clean (0001) facet of Ru, HfCl4 adsorbed on a full inhibitor layer of HCOOH (bound by HCOOH → CHO2* + ½ H2; 7.6 per nm²), slab cell with a surface area of 1.57 nm² | optB88-vdW//r2SCAN+rVV10 (remark: not checked against measurements) | molecular ΔE_ads (negative for binding): -0.86 eV
bare W(110), CF3C2H4SH adsorbed, 1.13 nm² cell | optB88-vdW//r2SCAN+rVV10 (remark: not checked against measurements) | molecular ΔE_ads (negative for binding): -1.67 eV